Calculated properties

At the RPBE//rev-vdW-DF2 level, the reaction Ir(CH2CHCHCH2)(Cp)* → Ir(CH2CHCCH2)(Cp)* + H* on Ir(211) precovered with 5.5 H per nm² (1.82 nm² cell) (remark: the clean surface was searched harder than the layer; it binds differently on the clean surface) shows a TS energy shift, covered minus clean surface, gas-referenced of 1.15 eV.

According to RPBE//rev-vdW-DF2, the reaction Rh(hfac)(CO)2* → Rh(CF3C(O)CC(CF3)O)(CO)2* + H* on Rh(211) precovered with 10.1 H per nm² (1.78 nm² cell, hfac: hexafluoroacetylacetonate) (remark: the barrier may be far too high, as the path may not begin at the reactant's lowest pose; it binds differently on the clean surface) has a TS energy shift, covered minus clean surface, gas-referenced of 1.05 eV.

At the r2SCAN+rVV10//rev-vdW-DF2 level, SiH$_{4}$* + I* → SiH$_{3}$* + HI* on NbSi$_{2}$(10$\bar{1}$2) (Si termination, precovered with 5.2 I per nm²) (1.53 nm² cell) (remark: the same calculation in rev-vdW-DF2 missed its lab check on clean surfaces' barriers; the barrier may be too high, as the path starts above the reactants' lowest state; the layer rearranges into a higher form than its reference, and a lower one may exist) shows a TS energy shift, covered minus clean surface, gas-referenced of 1.52 eV.

According to rev-vdW-DF2, CH$_{3}$CH$_{2}$OH* → CH$_{2}$CH$_{2}$OH* + H* on Mo(110) precovered with 1.7 C$_{6}$H$_{6}$/nm² (1.75 nm² cell) (remark: this method missed its lab check on clean surfaces' barriers; the clean surface's cell may differ in width) has a TS energy shift, covered minus clean surface, gas-referenced of 0.22 eV.

According to rev-vdW-DF2, H loss from adsorbed SiH$_{2}$I$_{2}$ to give SiHI$_{2}$* and H* on the Co/Si termination of CoSi(100) after preadsorption of 3.4 CH$_{2}$CHCH$_{2}$/nm² (1.17 nm² cell) (remark: this method missed its lab check on clean surfaces' barriers; the layer rearranges into a higher form than its reference, and a lower one may exist; the clean surface's value is doubtful) has a TS energy shift, covered minus clean surface, gas-referenced of 0.41 eV.

According to optB88-vdW//rev-vdW-DF2, the reaction MoH2Cp2* + H* → MoHCp2* + H2* on Si-terminated tetragonal MoSi2(112) precovered with 7.3 H per nm² (1.65 nm² cell) (remark: the same calculation in rev-vdW-DF2 missed its lab check on clean surfaces' barriers; the clean surface's value is doubtful; the clean surface's cell may differ in width) has a TS energy shift, covered minus clean surface, gas-referenced of 0.31 eV.

According to rev-vdW-DF2, the reaction Ni(dmap)2* → Ni(CH3N(CH3)CH2C(CH3)O)(dmap)* + H* on Al/Ni-terminated NiAl(110) precovered with 7.3 CH3 per nm² (1.64 nm² cell, dmap: 1-dimethylamino-2-propoxide) (remark: this method missed its lab check on clean surfaces' barriers; it binds differently on the clean surface) has a TS energy shift, covered minus clean surface, gas-referenced of 1.31 eV.

At the optB88-vdW//rev-vdW-DF2 level, the reaction RuCp2* → Ru(Cp)* + (Cp)* on Ru(10-15) precovered with 11.8 H per nm² (1.69 nm² cell) (remark: the same calculation in rev-vdW-DF2 missed its lab check on clean surfaces' barriers; it binds differently on the clean surface) shows a TS energy shift, covered minus clean surface, gas-referenced of 1.18 eV.

According to rev-vdW-DF2, the reaction Ru(acac)3* → Ru(CH3C(O)CC(CH3)O)(acac)2* + H* on Al-terminated RuAl(100) precovered with 14.9 Al per nm² (1.61 nm² cell, acac: acetylacetonate) (remark: this method missed its lab check on clean surfaces' barriers; the barrier may be far too high, as the path may not begin at the reactant's lowest pose; the layer is metastable; the barrier may be too low, as DFT didn't follow the whole path; it binds differently on the clean surface) has a TS energy shift, covered minus clean surface, gas-referenced of -0.62 eV.

At the r2SCAN+rVV10//rev-vdW-DF2 level, the reaction NiCp(NO)* → Ni(cyclo[CCHCHCHCH])(NO)* + H* on Ni/Si-terminated NiSi(111) precovered with 7.8 Ni per nm² (1.16 nm² cell) (remark: the same calculation in rev-vdW-DF2 missed its lab check on clean surfaces' barriers; it binds differently on the clean surface) shows a TS energy shift, covered minus clean surface, gas-referenced of -1.48 eV.

According to rev-vdW-DF2, H transfer to the surface (SiH$_{3}$Cl* → SiH$_{2}$Cl* + H*) on the Si-terminated (112) slab of tetragonal WSi$_{2}$ with a preadsorbed Br layer of 6.4 atoms nm⁻² (1.24 nm² cell) (remark: this method missed its lab check on clean surfaces' barriers; the layer has a lower arrangement that the search missed; the surface itself rearranges; the layer rearranges into a higher form than its reference, and a lower one may exist; the clean surface's value is doubtful; it binds differently on the clean surface) has a TS energy shift, covered minus clean surface, gas-referenced of 0.93 eV.